Computed values

Task: estimate the DD-RSH-CAM result for an Au-for-Ge substitution (Au_Ge) in tetragonal germania (remark: this charge state isn't settled).
Answer: closest gold–oxygen distance, charge state -2 2.09 Å and Δr(Au) from the lattice site, q = -2 0.00 Å

Q: What does r2SCAN give for interstitial Au (Auᵢ) in ferroelectric lithium tantalate (space group R3c) (remark: this charge state isn't settled)?
A: The closest gold–oxygen distance, charge state 0 is 2.17 Å.